Within HSE06@PBE, the (100) surface plane of dirubidium trisulfide [Cmc2₁] (14.7 Å thick film) is found to have a computed smallest direct gap of 2.436 eV. Within DFT (LDA), an isolated sheet of ordered MoSe₁.₇₅S₀.₂₅ [R3m] (1-layer-thick film) (remark: doubtful: it includes the strain energy of another functional's geometry) is found to have a formation enthalpy of -0.69 eV/atom. Within PET-OMat-S (machine-learned potential), FeCu₃Co₄Mn₄Ni₄ [I4mm] is found to have a cell volume per atom of 11.6 Å^3/atom. The (001) surface plane of ordered Si₀.₅Ge₀.₅ [Pmma] (16.8 Å thick hydrogen-passivated film) was studied in DFT-PBE, where its ionization energy equals 4.64 eV. A sheet of BiSb3Se3Te3 [Cm] (2 layers) was studied in DFT (LDA) (remark: doubtful), where its ionization energy equals 5.26 eV. Within DFT-PBE, a neutral Ru-on-Ni antisite defect in RuNiAl₂ [P4/mmm] (supercell size: 32 atoms) is found to have an average outward breathing displacement of the defect's nearest neighbours of 0.007 angstrom and a max. displacement of host atoms of 0.080 angstrom. Within PET-OMat-S (machine-learned potential), Mn₂CoGaN [P4/mmm] is found to have a cell volume per atom of 10.8 Å^3/atom. Within DFT-PBEsol, the (100) surface plane of ordered In₀.₄Al₀.₆As [I4̄m2] (6.2 Å thick film) is found to have an E_surf of 0.74 J m-2.